DFT results

bare Mo(110) versus hydroxylated hexagonal La2O3(0001), with 10.0 OH per nm², initial uptake of MoF6 with no inhibitor, precursor at 10 Pa by transition-state theory on optB88-vdW//r²SCAN+rVV10 (no better than guessing on published processes) (remark: r2SCAN+rVV10 missed its lab check on sticking probabilities; first steps on ideal surfaces, not a film's selectivity; the slab has a lower form; this approach missed its lab check on selectivity; uptake on La2O3 may be too high; uptake on Mo(110) may be too high) => base-10 logarithm of the uptake rate on Mo(110) relative to La2O3 at 250 °C 0.0, base-10 logarithm of the uptake rate on Mo(110) relative to La2O3 at 400 °C 0.0, base-10 logarithm of the uptake rate on Mo(110) relative to La2O3 at 550 °C 0.0